## barium hydride in Fm-3m, #225
r2SCAN meta-GGA results
ΔH$_{f}$: -0.60 eV per atom
lab value: BaH2 (Pnma): formation enthalpy = -171.2 kJ/mol (298 K)

## Ca$_{2}$Co$_{2}$GaC in Immm, #71
r2SCAN meta-GGA results
density ρ: 4.40 g/cm3
E$_{coh}$: 4.20 eV per atom
N(E$_{F}$): 0.58 per eV per atom

## K$_{2}$CaNiF$_{6}$ in Fm-3m, #225
r2SCAN meta-GGA results
site magnetic moment (max.): 1.72 μ_B
μ_0M_s: 0.00 T
energetic preference for ferromagnetism over the lowest-lying alternative ordering: -1 meV per magnetic atom

## Pb$_{3}$GeO$_{5}$ in P2$_{1}$, #4
DFT (PBE) results
density ρ: 7.76 g/cm3
signed distance to the hull of all other phases (positive above): 5 meV/atom
E$_{coh}$: 4.45 eV per atom

## LiLaS2 in P3m1
DD-r2SCANH with spin-orbit coupling results
calculated band-gap energy: 4.48 eV

## Zr2Mn2InGa in Cmcm
r2SCAN meta-GGA results
average volume per atom: 18.3 Å³ per atom

## RbFe2Se3 in Cmcm
r2SCAN meta-GGA results
site magnetic moment (max.): 3.21 μ_B
μ_0M_s: 0.00 T
energetic preference for ferromagnetism over the lowest-lying alternative ordering: -458 meV per magnetic atom

## NaLi$_{3}$Au$_{2}$Bi$_{2}$ in Pm, #6
r2SCAN meta-GGA results
density ρ: 7.80 g/cm3
signed distance to the hull of all other phases (positive above): 25 meV/atom
E$_{coh}$: 2.60 eV per atom
N(E$_{F}$): 0.03 per eV per atom

## MgSn$_{2}$F$_{6}$ in P2$_{1}$/c, #14
a learned potential, Reuss's bound at 300 K, on a structure that the potential relaxed and DFT didn't results
Reuss bulk modulus at 300 K from a machine-learning interatomic potential: 10.4 GPa

## IrSeI in P2$_{1}$/c, #14, no spin
optB86b-vdW results
density ρ: 9.46 g/cm3
N(E$_{F}$): 0.313 per eV per atom

## silver tantalate in R-3, #148
r2SCAN meta-GGA results
density ρ: 8.23 g/cm3
signed distance to the hull of all other phases (positive above): 23 meV/atom
E$_{coh}$: 6.08 eV per atom
lab value: AgTaO3 (perovskite type): density = 9.244 g/cm³ (X-ray cell volume)

## CsTl$_{2}$SbF$_{6}$ in P-1, #2
r2SCAN+rVV10 results
density ρ: 6.40 g/cm3
signed distance to the hull of all other phases (positive above): 39 meV/atom
E$_{coh}$: 3.76 eV per atom